Simulation summary

According to ωB97X-D3(BJ), the gas-phase ligand exchange TiH3I + BH3 → TiH4 + BH2I has a Ti-H distance (new bond in the first product) of 1.69 Å, a Ti-H Mayer bond order (new bond in the first product) of 0.97, a Hirshfeld charge on the Ti in the first product of 0.57 e, a B-I distance (new bond in the second product) of 2.10 Å, a B-I Mayer bond order (new bond in the second product) of 1.36 and a Hirshfeld charge on the B in the second product of 0.12 e.